Calculations on tetragonal RuPt4 (I4/m) with PBEsol+DMFT yield a largest long-lived d-shell local moment in the paramagnetic state of 0.356 μ_B, a maximum equal-time d-shell moment of 1.639 μ_B and a quasiparticle mass enhancement of 1.125.
With PBEsol+DMFT, we obtain for MnTiNbAu (Cmm2) a largest long-lived d-shell local moment in the paramagnetic state of 2.890 μ_B and a maximum equal-time d-shell moment of 3.240 μ_B.
With PBEsol+DMFT, we obtain for monoclinic ordered Ta0.5Nb0.5Ga (Pm) a largest long-lived d-shell local moment in the paramagnetic state of 0.094 μ_B, a maximum equal-time d-shell moment of 1.723 μ_B and a quasiparticle mass enhancement of 1.055.
With PBEsol+DMFT, we obtain for MnCo2CuN (P4/mmm) a largest long-lived d-shell local moment in the paramagnetic state of 3.295 μ_B and a maximum equal-time d-shell moment of 3.507 μ_B.
With PBEsol+DMFT, we obtain for tetragonal TaNb2Mo3 (P4/mmm) a largest long-lived d-shell local moment in the paramagnetic state of 0.021 μ_B, a maximum equal-time d-shell moment of 1.756 μ_B and a quasiparticle mass enhancement of 1.084.
With PBEsol+DMFT, we obtain for TiP (P-6m2) a largest long-lived d-shell local moment in the paramagnetic state of 0.290 μ_B, a maximum equal-time d-shell moment of 1.602 μ_B and a quasiparticle mass enhancement of 1.277.
Calculations on trigonal Hf5FeS6 (P-31m) with PBEsol+DMFT (remark: not the ground state) yield a largest long-lived d-shell local moment in the paramagnetic state of 2.586 μ_B and a maximum equal-time d-shell moment of 2.752 μ_B.
With PBEsol+DMFT, we obtain for Mn3Pb (P63/mmc) a largest long-lived d-shell local moment in the paramagnetic state of 2.158 μ_B and a maximum equal-time d-shell moment of 2.773 μ_B.